First-principles data

GaInNAs (Pmc2$_1$) / r²SCAN / volume per atom: 18.7 A^3/atom
Ge2S3 (R-3) / mBEEF / calculated energy gap: 0.57 eV
GeSi$_2$N$_4$ (Fd$\bar{3}$m), under 5 GPa pressure / GGA-PBEsol (remark: without LO-TO splitting) / highest optical phonon frequency at Γ: 951 1/cm
Al$_2$IrRu$_3$Ti$_2$ (P4/mmm) / r2SCAN+SOC / calculated energy gap: 0.00 eV
Ni2GaSi (P63/mmc) / GGA-PBEsol / wavenumber of the lowest-lying optical phonon at the Brillouin zone centre (negative if imaginary): -35.78 1/cm
SnInAgTi (Pmmm) / PET-OMAD-S (machine-learned potential) (remark: without LO-TO splitting) / highest optical phonon frequency at Γ: 217 1/cm
In$_2$Te$_2$BrI (Cm) / PET-OMat-S+D3(BJ) (machine-learned potential) / wavenumber of the lowest-lying optical phonon at the Brillouin zone centre (negative if imaginary): 20.61 1/cm
Ir$_2$C (Pnnm) / r²SCAN / calculated density: 18.20 g/cm³ / mean nearest-neighbour distance: 2.033 Å / unit cell dimension a: 4.705 Å / b-axis length: 4.821 Å / unit-cell parameter c: 3.189 Å / Ir-site bond length averaged over the 3 nearest neighbours: 2.089 Å
AlTi$_4$SiC$_2$ (P$\bar{6}$m2) / GGA-PBEsol / wavenumber of the lowest-lying optical phonon at the Brillouin zone centre (negative if imaginary): 109.8 1/cm / ρ$_{ph}$(300 K) in the ab plane: 15.82 μΩ cm / ρ$_c$ (phonon-limited, 300 K): 27.03 μΩ cm / λ$_{ep}$: 0.222 / electron MFP at 300 K: 10.17 nm
Zn$_2$SiO$_4$ (I$\bar{4}$2m) / GGA-PBEsol / single-crystal elastic constant C13: 96.70 GPa / single-crystal elastic constant C33: 129.8 GPa / single-crystal elastic constant C44: 54.55 GPa / Poisson's ratio (Hill): 0.351 / isotropic aggregate V$_P$: 5.997 km s⁻¹ / polycrystalline transverse sound velocity: 2.873 km s⁻¹
SnNiCa (P4/nmm) / GGA-PBEsol / volume per atom: 21.8 A^3/atom
Hf2GaSi3 (R-3m), on the lattice of Hf2GaAl3 / GGA-PBEsol / near-Fermi-level density of states (DOS, window half-width ≈ 0.2 eV): 0.560 states/eV per atom / direction-averaged Drude plasma frequency: 5.049 eV / ab-plane unscreened plasma frequency: 5.282 eV / intraband plasma energy for polarisation parallel to the c axis: 4.547 eV / (ρλ)_avg over directions: 11.26 10⁻¹⁶ Ω m² / in-plane ρλ product: 10.40 10⁻¹⁶ Ω m²
Cu$_2$WV (Cmmm) / TPSS / E$_f$: 0.26 eV/atom
Ag2ZnSiS2Se2 (Fmm2) / BEEF-vdW / E$_f$: -0.43 eV/atom
In3GaAl2N6 (P3m1), -2.4% biaxial strain in the (0001) plane / DD-r2SCANH / calculated energy gap: 1.82 eV
BaTa2O6 (P-31m), +3% biaxial strain in the (11-20) plane, other dimensions held / GGA-PBEsol (remark: without LO-TO splitting) / highest optical phonon frequency at Γ: 735 1/cm
InAu$_3$Sc$_4$ (R$\bar{3}$m), -1% isotropic strain within the (10$\bar{1}$0) plane / r2SCAN+SOC / volume per atom: 19.8 A^3/atom
La2PdCuGe2 (P-6m2), +0.8% uniaxial strain along [1-100] / r²SCAN / volume per atom: 22.7 A^3/atom
GaB2NP2 (P3m1) / r2SCAN0 / calculated minimum direct band gap: 2.846 eV
AlCuTa (P4/nmm) / optB86b-vdW / E$_f$: -0.05 eV/atom
Rh$_3$Ti$_5$ (Im$\bar{3}$m) / GGA-PBEsol / electron-phonon resistivity at 300 K: 49.0 μΩ cm
W5Fe (P4/mmm) / MS2 / magnetic moment: 0.34 μB per atom
SnPd$_3$ (I4/mmm), keeping the Ni$_3$Sn lattice / DFT-LDA / near-Fermi-level density of states (DOS, window half-width ≈ 0.2 eV): 0.262 states/eV per atom / average electron speed at the Fermi level: 9.680 10⁵ m/s
TiCoAgCu (F-43m) / r²SCAN / volume per atom: 14.0 A^3/atom